DFT results

* Pt3NiSi4 (Cmc21): PBEsol maximum first-shell Ni–neighbour separation r_max 2.822 angstrom
* NaNiSe2 (sodium nickel selenide) (C2/c), (001) biaxial strain, ε = +2%: PBEsol maximum first-shell Ni–neighbour separation r_max 2.322 angstrom, strain perpendicular to the (001) plane -1.683 %
* NiPtGeSi (Pmn2_1), uniaxial strain ε = +3% along [010]: PBEsol maximum first-shell Ni–neighbour separation r_max 3.129 angstrom, average transverse strain -1.177 %
* CoNiGeSi (P21/m), -1% biaxial strain in the (010) plane: PBEsol maximum first-shell Ni–neighbour separation r_max 2.724 angstrom, strain perpendicular to the (010) plane 1.689 %
* PtNiSi2 (platinum nickel silicide) (Pmn2_1): PBEsol maximum first-shell Ni–neighbour separation r_max 2.793 angstrom
* Ti2PtNiSi2 (Pmn21), +1.5% biaxial strain in the (010) plane: PBEsol maximum first-shell Ni–neighbour separation r_max 2.889 angstrom, strain perpendicular to the (010) plane -1.270 %
* D0a Ni3Nb: r²SCAN maximum first-shell Ni–neighbour separation r_max 2.686 angstrom
* PtNi3Si4 (platinum nickel silicide) (Pm), (001) biaxial strain, ε = +0.5%: PBEsol maximum first-shell Ni–neighbour separation r_max 2.751 angstrom, strain perpendicular to the (001) plane -0.493 %
* orthorhombic Ni4B3, (001) biaxial strain, ε = -1%: r²SCAN maximum first-shell Ni–neighbour separation r_max 2.620 angstrom, strain perpendicular to the (001) plane 0.973 %
* PtNi3 (Pmmm): PBEsol maximum first-shell Ni–neighbour separation r_max 2.698 angstrom
* VNiCu intermetallic (Imm2), uniaxial strain ε = +3% along [001]: PBEsol maximum first-shell Ni–neighbour separation r_max 2.612 angstrom, average transverse strain -0.837 %
* Ni3Cu3Sn2 intermetallic (Pm), uniaxial strain ε = -1.5% along [001]: PBEsol maximum first-shell Ni–neighbour separation r_max 2.838 angstrom, average transverse strain 0.503 %
* Au2Ni3Sn2 intermetallic (C2/m), uniaxial strain ε = -0.75% along [001]: PBE maximum first-shell Ni–neighbour separation r_max 2.679 angstrom, average transverse strain 0.339 %
* MnFePdNi5 intermetallic (Amm2), (001) biaxial strain, ε = -1.5%: PBE maximum first-shell Ni–neighbour separation r_max 2.671 angstrom, strain perpendicular to the (001) plane 1.660 %
* Ni2GeSi (Pmm2), +0.8% uniaxial strain along [001]: PBEsol maximum first-shell Ni–neighbour separation r_max 2.701 angstrom, average transverse strain -0.241 %
* NiCu7 (Cmmm), at 8 GPa: PBE maximum first-shell Ni–neighbour separation r_max 2.528 angstrom, volumetric strain -4.732 %